According to r²SCAN+rVV10, SbAsSe3 in No. 11 (remark: has imaginary modes) has a most imaginary phonon frequency of -45 cm-1, a highest phonon frequency of 257 cm-1 and a highest longitudinal phonon frequency at gamma of 257 cm-1.
At the r²SCAN+rVV10 level, Bi3AsS6 in No. 11 (remark: has imaginary modes) shows a most imaginary phonon frequency of -67 cm-1, a highest phonon frequency of 366 cm-1 and a highest longitudinal phonon frequency at gamma of 366 cm-1.
At the DFT-r2SCAN level, SrAgW2O8 in P-1 (remark: has imaginary modes) shows a most imaginary phonon frequency of -18 cm-1, a highest phonon frequency of 943 cm-1 and a highest longitudinal phonon frequency at gamma of 943 cm-1.
At the DFT-r2SCAN level, CaMoO4 in C2/m (remark: has imaginary modes) shows a most imaginary phonon frequency of -38 cm-1, a highest phonon frequency of 997 cm-1 and a highest longitudinal phonon frequency at gamma of 997 cm-1.
According to r²SCAN+U, FeTiWO6 in No. 102 (remark: has imaginary modes) has a most imaginary phonon frequency of -65 cm-1 and a highest phonon frequency of 879 cm-1.
According to DFT-r2SCAN, CaNiOTe in No. 11 (remark: has imaginary modes) has a most imaginary phonon frequency of -55 cm-1, a highest phonon frequency of 553 cm-1 and a highest longitudinal phonon frequency at gamma of 537 cm-1.
At the DFT-r2SCAN level, Mg2Mn3ScS8 in No. 12 (remark: has imaginary modes) shows a most imaginary phonon frequency of -75 cm-1.
At the r²SCAN+rVV10 level, SrBiBS4 in C2/m (remark: has imaginary modes) shows a most imaginary phonon frequency of -39 cm-1, a highest phonon frequency of 918 cm-1 and a highest longitudinal phonon frequency at gamma of 914 cm-1.
At the DFT-r2SCAN level, NaCuF3 in No. 14 (remark: has imaginary modes) shows a most imaginary phonon frequency of -18 cm-1, a highest phonon frequency of 572 cm-1 and a highest longitudinal phonon frequency at gamma of 572 cm-1.
At the r²SCAN+U level, Mn3AsO8 in No. 186 (remark: has imaginary modes) shows a most imaginary phonon frequency of -412 cm-1.
At the DFT-r2SCAN level, Bi3O3S in No. 148 (remark: has imaginary modes) shows a most imaginary phonon frequency of -42 cm-1.
At the r²SCAN+U level, Ca2ScWO6 in C2/m (remark: has imaginary modes) shows a most imaginary phonon frequency of -108 cm-1 and a highest phonon frequency of 825 cm-1.
At the DFT-r2SCAN level, Ba3MoO6 in No. 14 (remark: has imaginary modes) shows a most imaginary phonon frequency of -37 cm-1 and a highest phonon frequency of 754 cm-1.
At the DFT-r2SCAN level, Ba2SrBN3 in P4/mmm (remark: has imaginary modes) shows a most imaginary phonon frequency of -126 cm-1, a highest phonon frequency of 1713 cm-1 and a highest longitudinal phonon frequency at gamma of 1711 cm-1.
At the r²SCAN+rVV10 level, double perovskite Cs2NaYBr6 (remark: has imaginary modes) shows a most imaginary phonon frequency of -13 cm-1, a highest phonon frequency of 237 cm-1 and a highest longitudinal phonon frequency at gamma of 237 cm-1.
At the DFT-r2SCAN level, Ca2InRuO6 in C2/m (remark: has imaginary modes) shows a most imaginary phonon frequency of -129 cm-1 and a highest phonon frequency of 758 cm-1.
At the DFT-r2SCAN level, fluorite-type FeSi2 (remark: has imaginary modes) shows a most imaginary phonon frequency of -57 cm-1 and a highest phonon frequency of 375 cm-1.
According to DFT-r2SCAN, Cs2KAl3F12 in R-3m (remark: has imaginary modes) has a most imaginary phonon frequency of -27 cm-1, a highest phonon frequency of 788 cm-1 and a highest longitudinal phonon frequency at gamma of 788 cm-1.
According to r²SCAN+rVV10, Ba3U2VS9 in No. 164 (remark: has imaginary modes) has a most imaginary phonon frequency of -83 cm-1, a highest phonon frequency of 430 cm-1 and a highest longitudinal phonon frequency at gamma of 430 cm-1.
At the r²SCAN+rVV10 level, TeSe2O6 in No. 146 (remark: has imaginary modes) shows a most imaginary phonon frequency of -155 cm-1 and a highest phonon frequency of 813 cm-1.
According to r²SCAN+rVV10, NpCl4 in I41/amd (remark: has imaginary modes) has a most imaginary phonon frequency of -199 cm-1 and a highest phonon frequency of 319 cm-1.
At the r²SCAN+rVV10 level, I-AuBr in I41/amd (remark: has imaginary modes) shows a most imaginary phonon frequency of -15 cm-1 and a highest phonon frequency of 244 cm-1.
According to DFT-r2SCAN, TiTe in No. 194 (remark: has imaginary modes) has a most imaginary phonon frequency of -48 cm-1 and a highest phonon frequency of 249 cm-1.
At the DFT-r2SCAN level, CsInO2 in I-42d (remark: has imaginary modes) shows a most imaginary phonon frequency of -21 cm-1 and a highest phonon frequency of 683 cm-1.